Within r2SCAN + SOC, RbCd4As3 (R-3m, No. 166) (remark: The undoped crystal's own electrons and holes change the coefficient by 10 μV/K or more up to 10¹⁹ per cm³ at 300 K, up to 10²⁰ at 600 K and up to 10²⁰ at 900 K, and the second set's often at heavier doping and lower temperature too. Those values, of which some even have their sign reversed, hang on the gap, and on giving electrons and holes the same relaxation time. r2SCAN usually makes a gap too narrow) is found to have a number density of carriers of each sign without doping at room temperature of 5.1e+18 per cm³, a number density of carriers of each sign without doping at 600 K of 1.6e+19 per cm³ and a number density of carriers of each sign without doping at 900 K of 3.1e+19 per cm³.
Within r2SCAN + SOC, Na2YbCdSb2 (Pmc2_1, No. 26) (remark: The undoped crystal's own electrons and holes change the coefficient by 10 μV/K or more up to 10²¹ per cm³ at 300 K, up to 10²¹ at 600 K and up to 10²¹ at 900 K, and the second set's often at heavier doping and lower temperature too. Those values, of which some even have their sign reversed, hang on the overlap, and on giving electrons and holes the same relaxation time. r2SCAN can close a real gap. HSE06 gives these bands a gap of 0.68 eV; The holes are so heavy that they may hop rather than move in bands, which the calculation assumes) is found to have a number density of carriers of each sign without doping at room temperature of 1.9e+20 per cm³, a number density of carriers of each sign without doping at 600 K of 5.5e+20 per cm³ and a number density of carriers of each sign without doping at 900 K of 1e+21 per cm³.
Within HSE06 + SOC, AsSe2 (C2/m, No. 12) is found to have a number density of carriers of each sign without doping at 600 K of 2.8e+15 per cm³ and a number density of carriers of each sign without doping at 900 K of 1.7e+17 per cm³.
LiBa2Si3 (Fddd, No. 70) was studied in HSE06 + SOC, where its number density of carriers of each sign without doping at room temperature equals 1e+17 per cm³, its number density of carriers of each sign without doping at 600 K equals 9.3e+18 per cm³ and its number density of carriers of each sign without doping at 900 K equals 5.5e+19 per cm³.
C7H2Ag2O6 (C2/c, No. 15) was studied in r2SCAN + SOC, where its number density of carriers of each sign without doping at 900 K equals 1.1e+16 per cm³.
Within HSE06 + SOC, strontium niobium oxynitride (Ima2, No. 46) is found to have a number density of carriers of each sign without doping at 900 K of 2.6e+16 per cm³.
Within r2SCAN + SOC, zirconium silicon telluride (P4/nmm, No. 129) (remark: The undoped crystal's own electrons and holes change the coefficient by 10 μV/K or more up to 10²¹ per cm³ at 300 K, up to 10²¹ at 600 K and up to 10²¹ at 900 K, and the second set's often at heavier doping and lower temperature too. Those values, of which some even have their sign reversed, hang on the overlap, and on giving electrons and holes the same relaxation time. r2SCAN can close a real gap. HSE06 gives these bands no gap) is found to have a number density of carriers of each sign without doping at room temperature of 7.5e+20 per cm³, a number density of carriers of each sign without doping at 600 K of 7.9e+20 per cm³ and a number density of carriers of each sign without doping at 900 K of 8.6e+20 per cm³.
Cu3PSe3S (Cm) was studied in HSE06 + SOC, where its number density of carriers of each sign without doping at 600 K equals 9.2e+14 per cm³ and its number density of carriers of each sign without doping at 900 K equals 8.5e+16 per cm³.
Within r2SCAN + SOC, Heusler Ru2TiSi (remark: The undoped crystal's own electrons and holes change the coefficient by 10 μV/K or more up to 10¹⁹ per cm³ at 300 K, up to 10¹⁹ at 600 K and up to 10²⁰ at 900 K, and the second set's often at heavier doping and lower temperature too. Those values hang on the gap, and on giving electrons and holes the same relaxation time. HSE06 gives these bands a gap of 0.71 eV) is found to have a number density of carriers of each sign without doping at room temperature of 2.5e+18 per cm³, a number density of carriers of each sign without doping at 600 K of 1.6e+19 per cm³ and a number density of carriers of each sign without doping at 900 K of 4e+19 per cm³.
Heusler alloy Ru2TiGe was studied in r2SCAN + SOC (remark: The undoped crystal's own electrons and holes change the coefficient by 10 μV/K or more up to 10¹⁹ per cm³ at 300 K, up to 10¹⁹ at 600 K and up to 10²⁰ at 900 K, and the second set's often at heavier doping and lower temperature too. Those values hang on the gap, and on giving electrons and holes the same relaxation time. HSE06 gives these bands a gap of 0.69 eV), where its number density of carriers of each sign without doping at room temperature equals 3.5e+18 per cm³, its number density of carriers of each sign without doping at 600 K equals 2e+19 per cm³ and its number density of carriers of each sign without doping at 900 K equals 5.7e+19 per cm³.
Within r2SCAN + SOC, barium hafnium sulfide (Pnma, No. 62) is found to have a number density of carriers of each sign without doping at 900 K of 1.9e+16 per cm³.
Within HSE06 + SOC, MgSb2Te4 (R-3m, No. 166) is found to have a number density of carriers of each sign without doping at room temperature of 2.7e+14 per cm³, a number density of carriers of each sign without doping at 600 K of 1.3e+17 per cm³ and a number density of carriers of each sign without doping at 900 K of 1.8e+18 per cm³.
Ba3V2Se8 (R-3m, No. 166) was studied in HSE06 + SOC, where its number density of carriers of each sign without doping at 900 K equals 3.2e+16 per cm³.
Within r2SCAN + SOC, antimony(III) sulfide (R-3m, No. 166) (remark: The undoped crystal's own electrons and holes change the coefficient by 10 μV/K or more up to 10¹⁸ per cm³ at 600 K and up to 10¹⁹ at 900 K, and the second set's often at heavier doping and lower temperature too. Those values hang on the gap, and on giving electrons and holes the same relaxation time. r2SCAN usually makes a gap too narrow. HSE06 gives these bands a gap of 0.70 eV) is found to have a number density of carriers of each sign without doping at room temperature of 9.7e+14 per cm³, a number density of carriers of each sign without doping at 600 K of 3.9e+17 per cm³ and a number density of carriers of each sign without doping at 900 K of 4.3e+18 per cm³.
MgZnSi2P4 (I-4, No. 82) was studied in r2SCAN + SOC, where its number density of carriers of each sign without doping at 900 K equals 3e+15 per cm³.
Within HSE06 + SOC, kiddcreekite (Cu6SnWS8) is found to have a number density of carriers of each sign without doping at 900 K of 5.5e+15 per cm³.
Within HSE06 + SOC, Cu2HgGeSe2S2 (C2, No. 5) is found to have a number density of carriers of each sign without doping at 600 K of 9.5e+15 per cm³ and a number density of carriers of each sign without doping at 900 K of 2.4e+17 per cm³.
Ca2NbN3 (C2/c, No. 15) was studied in r2SCAN + SOC, where its number density of carriers of each sign without doping at 900 K equals 1.1e+16 per cm³.
Within HSE06 + SOC, CdZn4Te5 (P3m1, No. 156) is found to have a number density of carriers of each sign without doping at 900 K of 6.9e+14 per cm³.
Within r2SCAN + SOC, YZnAsO (P4/nmm, No. 129) is found to have a number density of carriers of each sign without doping at 900 K of 1.9e+16 per cm³.
Within HSE06 + SOC, LaMg3Bi3 (R-3, No. 148) is found to have a number density of carriers of each sign without doping at room temperature of 3.1e+15 per cm³, a number density of carriers of each sign without doping at 600 K of 8.9e+17 per cm³ and a number density of carriers of each sign without doping at 900 K of 7.4e+18 per cm³.
Sr2ZnAs2 (Cmc21) was studied in HSE06 + SOC, where its number density of carriers of each sign without doping at 600 K equals 2.4e+14 per cm³ and its number density of carriers of each sign without doping at 900 K equals 2.2e+16 per cm³.
Sr2NbO3N (Cmcm, No. 63) was studied in HSE06 + SOC, where its number density of carriers of each sign without doping at 900 K equals 7.8e+15 per cm³.
Within HSE06 + SOC, erniggliite (Tl2SnAs2S6) is found to have a number density of carriers of each sign without doping at 900 K of 4.7e+15 per cm³.
indium(II) selenide (I4/mmm, No. 139) was studied in r2SCAN + SOC (remark: The undoped crystal's own electrons and holes change the coefficient by 10 μV/K or more up to 10²⁰ per cm³ at 300 K, up to 10²⁰ at 600 K and up to 10²⁰ at 900 K, and the second set's often at heavier doping and lower temperature too. Those values, of which some even have their sign reversed, hang on the overlap, and on giving electrons and holes the same relaxation time. r2SCAN can close a real gap. HSE06 gives these bands a gap of 0.13 eV), where its number density of carriers of each sign without doping at room temperature equals 3.7e+19 per cm³, its number density of carriers of each sign without doping at 600 K equals 6.7e+19 per cm³ and its number density of carriers of each sign without doping at 900 K equals 1.1e+20 per cm³.
Li3Zn2Sn4 (P6_3/mmc, No. 194) was studied in HSE06 + SOC, where its number density of carriers of each sign without doping at room temperature equals 3.3e+21 per cm³, its number density of carriers of each sign without doping at 600 K equals 3.3e+21 per cm³ and its number density of carriers of each sign without doping at 900 K equals 3.3e+21 per cm³.
Within HSE06 + SOC, BaSr2As4 (Fdd2, No. 43) is found to have a number density of carriers of each sign without doping at 600 K of 3.2e+15 per cm³ and a number density of carriers of each sign without doping at 900 K of 2.3e+17 per cm³.
SrCa3Ge2 (Pmc2_1, No. 26) was studied in r2SCAN + SOC (remark: The undoped crystal's own electrons and holes change the coefficient by 10 μV/K or more up to 10¹⁸ per cm³ at 600 K and up to 10¹⁹ at 900 K, and the second set's often at heavier doping and lower temperature too. Those values, of which some even have their sign reversed, hang on the gap, and on giving electrons and holes the same relaxation time. r2SCAN usually makes a gap too narrow. HSE06 gives these bands a gap of 0.81 eV), where its number density of carriers of each sign without doping at 600 K equals 6.3e+16 per cm³ and its number density of carriers of each sign without doping at 900 K equals 1.5e+18 per cm³.
Within HSE06 + SOC, ScNbNi2Sn2 (R3m, No. 160) is found to have a number density of carriers of each sign without doping at room temperature of 7.4e+14 per cm³, a number density of carriers of each sign without doping at 600 K of 7.1e+17 per cm³ and a number density of carriers of each sign without doping at 900 K of 9.1e+18 per cm³.
Ca4PNSe (Cmcm, No. 63) was studied in r2SCAN + SOC, where its number density of carriers of each sign without doping at 600 K equals 5.6e+14 per cm³ and its number density of carriers of each sign without doping at 900 K equals 4.7e+16 per cm³.
BaLaAgTe2Se (Cmcm, No. 63) was studied in r2SCAN + SOC, where its number density of carriers of each sign without doping at 600 K equals 3.7e+14 per cm³ and its number density of carriers of each sign without doping at 900 K equals 4e+16 per cm³.
Rh2Se3 (Pbcn, No. 60) was studied in r2SCAN + SOC (remark: The undoped crystal's own electrons and holes change the coefficient by 10 μV/K or more up to 10²⁰ per cm³ at 300 K, up to 10²⁰ at 600 K and up to 10²¹ at 900 K, and the second set's often at heavier doping and lower temperature too. Those values, of which some even have their sign reversed, hang on the overlap, and on giving electrons and holes the same relaxation time. r2SCAN can close a real gap. HSE06 gives these bands a gap of 0.20 eV), where its number density of carriers of each sign without doping at room temperature equals 7.1e+19 per cm³, its number density of carriers of each sign without doping at 600 K equals 1.6e+20 per cm³ and its number density of carriers of each sign without doping at 900 K equals 2.9e+20 per cm³.